First-principles data

crystal, symmetry, system, theory, result
yttrium scandium indium nitride Y2Sc2In3N7, "C2/m, No. 12", "neutral V_{Sc} defect, 42-atom cell, from the pure elements", MACE-MPA-0 (machine-learned potential), formation energy 6.9 eV
indium gallium aluminum phosphide InGaAl2P4, "Pmm2, No. 25", "Ru_{Ga} defect, 1 in 4", SCAN0, net spin moment of the cell 1 μB; largest spin moment on one atom 0.550 μB
Nb7Rh, R-3m, "neutral H interstitial, 32-atom cell", HSEsol, density of states within about 0.4 eV of the Fermi level 0.654 states/eV per atom
SrCa3Zn8 intermetallic, "P3m1, No. 156", -, r2SCAN meta-GGA, density of states within about 0.4 eV of the Fermi level 0.436 states/eV per atom